r2SCAN meta-GGA gives wurtzite AlN with Ca on 16.7% of the cation sites and V on 8.33% of the cation sites (stress-free, one quasi-random Al36Ca8V4N48 cell, single domain) (remark: not checked against measurements) a 33 component of the piezoelectric stress tensor e of 1.39 C m⁻², a 31 component of the piezoelectric stress tensor e of -0.46 C m⁻², a 15 component of the piezoelectric stress tensor e of -0.36 C m⁻² and an effective thin-film piezoelectric coefficient e31,f of -1.05 C m⁻².

DFT (PBEsol) gives polar orthorhombic Hf0.5Zr0.5O2 (space group 29) with cation-site Er at 18.8% and compensating O vacancies on 4.69% of the O sublattice (at zero stress, single quasirandom Hf13Zr13Er6O61 supercell without domain walls, tensor axes: 1 long axis, 3 along P (P = 0 in fluorite)) (remark: not checked against measurements; a more distorted form of the stress-free polar phase is lower; functionals disagree widely) a 33 component of the piezoelectric stress tensor e of -0.53 C m⁻².

r2SCAN+rVV10 gives orthorhombic Pca2₁ Hf0.25Zr0.75O2 (at zero stress, single quasirandom Zr24Hf8O64 supercell without domain walls, tensor axes: 1 long axis, 3 along P (P = 0 in fluorite)) (remark: not checked against measurements) a 33 component of the piezoelectric stress tensor e of -1.59 C m⁻², a 31 component of the piezoelectric stress tensor e of -1.64 C m⁻², a 32 component of the piezoelectric stress tensor e of -1.78 C m⁻², a 15 component of the piezoelectric stress tensor e of -0.25 C m⁻² and a 24 component of the piezoelectric stress tensor e of 0.71 C m⁻².

HSE06 hybrid DFT predicts that wurtzite GaN with a Sc cation site fraction of 33.3% and every dopant column along c fully occupied (monodomain state, Ga32Sc16N48 cell at its equilibrium lattice parameters) (remark: not checked against measurements) has a 33 component of the piezoelectric stress tensor e of 1.53 C m⁻², a 31 component of the piezoelectric stress tensor e of -0.48 C m⁻², a 15 component of the piezoelectric stress tensor e of -0.26 C m⁻² and an effective thin-film piezoelectric coefficient e31,f of -1.20 C m⁻².

DFT (PBEsol) gives Hf0.5Zr0.5O2 with vanadium on 12.5% of its cation sites and charge-compensating vacancies on 3.12% of its cation sites, in the polar orthorhombic Pca2_1 phase (at zero stress, single quasirandom Zr14Hf13V4O64 supercell without domain walls, tensor axes: 1 long axis, 3 along P (P = 0 in fluorite)) (remark: not checked against measurements) a 33 component of the piezoelectric stress tensor e of -2.37 C m⁻², a 31 component of the piezoelectric stress tensor e of -5.43 C m⁻², a 32 component of the piezoelectric stress tensor e of -3.23 C m⁻², a 15 component of the piezoelectric stress tensor e of -1.00 C m⁻² and a 24 component of the piezoelectric stress tensor e of 0.40 C m⁻².

r2SCAN meta-GGA predicts that wurtzite AlN with a Sc cation site fraction of 50% and every dopant column along c fully occupied (monodomain state, Al24Sc24N48 cell at its equilibrium lattice parameters) (remark: functionals disagree widely) has a 33 component of the piezoelectric stress tensor e of 3.30 C m⁻².

r2SCAN meta-GGA predicts that the polar Pca2₁ phase of HfO2 with 6.25 cat.% Al and 6.25 cat.% Nb ((001) layer strained biaxially by 0%, random alloy modelled by a single Hf28Al2Nb2O64 SQS, no domain walls, long axis as 1 and polarization direction as 3, fluorite taken as the nonpolar reference) (remark: not checked against measurements) has a 33 component of the piezoelectric stress tensor e of -1.51 C m⁻², a 31 component of the piezoelectric stress tensor e of -2.87 C m⁻², a 32 component of the piezoelectric stress tensor e of -1.79 C m⁻², a 15 component of the piezoelectric stress tensor e of -0.53 C m⁻² and a 24 component of the piezoelectric stress tensor e of 0.65 C m⁻².

HSE06 hybrid DFT gives wurtzite AlN with 8.33% Y on the cation sublattice, the Y atoms filling neighboring basal planes in turn (monodomain state, Al44Y4N48 cell at its equilibrium lattice parameters) (remark: not checked against measurements) a 33 component of the piezoelectric stress tensor e of 1.57 C m⁻², a 31 component of the piezoelectric stress tensor e of -0.57 C m⁻², a 15 component of the piezoelectric stress tensor e of -0.40 C m⁻² and an effective thin-film piezoelectric coefficient e31,f of -1.13 C m⁻².

DFT (PBEsol) predicts that polar orthorhombic Hf0.5Zr0.5O2 (space group 29) with cation-site Y at 12.5% and compensating O vacancies on 3.12% of the O sublattice ((001) layer strained biaxially by 0%, random alloy modelled by a single Hf14Zr14Y4O62 SQS, no domain walls, long axis as 1 and polarization direction as 3, fluorite taken as the nonpolar reference) (remark: not checked against measurements) has a 33 component of the piezoelectric stress tensor e of -0.65 C m⁻², a 31 component of the piezoelectric stress tensor e of 0.15 C m⁻², a 32 component of the piezoelectric stress tensor e of -1.01 C m⁻², a 15 component of the piezoelectric stress tensor e of 0.24 C m⁻² and a 24 component of the piezoelectric stress tensor e of 0.74 C m⁻².

DFT-LDA predicts that polar orthorhombic ZrO2 (space group 29) with cation-site Ba at 3.12% and compensating O vacancies on 1.56% of the O sublattice ((111) layer strained biaxially by +3%, random alloy modelled by a single Zr31BaO63 SQS, no domain walls, long axis as 1 and polarization direction as 3, fluorite taken as the nonpolar reference) (remark: not checked against measurements) has a 33 component of the piezoelectric stress tensor e of -1.67 C m⁻², a 31 component of the piezoelectric stress tensor e of -1.90 C m⁻², a 32 component of the piezoelectric stress tensor e of -2.25 C m⁻², a 15 component of the piezoelectric stress tensor e of -0.35 C m⁻² and a 24 component of the piezoelectric stress tensor e of 0.78 C m⁻².

r2SCAN meta-GGA predicts that polar orthorhombic (Pca21) HfO2 with Mg on 3.12% of the cation sites and compensating vacancies on 1.56% of the O sites ((111) film at -2% biaxial strain, one quasi-random Hf31MgO63 cell, single domain, axis 1 the long one and 3 along the polarization as counted from fluorite) (remark: not checked against measurements) has a 33 component of the piezoelectric stress tensor e of -1.42 C m⁻², a 31 component of the piezoelectric stress tensor e of -1.28 C m⁻², a 32 component of the piezoelectric stress tensor e of -1.43 C m⁻², a 15 component of the piezoelectric stress tensor e of -0.20 C m⁻² and a 24 component of the piezoelectric stress tensor e of 0.66 C m⁻².

DFT (PBEsol) gives polar orthorhombic (Pca21) ZrO2 with Sc on 12.5% of the cation sites and Nb on 12.5% of the cation sites (stress-free, one quasi-random Zr24Sc4Nb4O64 cell, single domain, axis 1 the long one and 3 along the polarization as counted from fluorite) (remark: not checked against measurements) a 33 component of the piezoelectric stress tensor e of -1.60 C m⁻², a 31 component of the piezoelectric stress tensor e of -2.12 C m⁻², a 32 component of the piezoelectric stress tensor e of -1.99 C m⁻², a 15 component of the piezoelectric stress tensor e of -0.38 C m⁻² and a 24 component of the piezoelectric stress tensor e of 0.81 C m⁻².

r2SCAN meta-GGA predicts that beryllium- and hafnium-codoped wurtzite AlN, with 16.7% and 16.7% of cation sites occupied, respectively (zero external stress, random alloy modelled by one Al32Be8Hf8N48 SQS, no domain walls) (remark: not checked against measurements) has a 33 component of the piezoelectric stress tensor e of 2.42 C m⁻², a 31 component of the piezoelectric stress tensor e of -0.46 C m⁻², a 15 component of the piezoelectric stress tensor e of -0.09 C m⁻² and an effective thin-film piezoelectric coefficient e31,f of -1.62 C m⁻².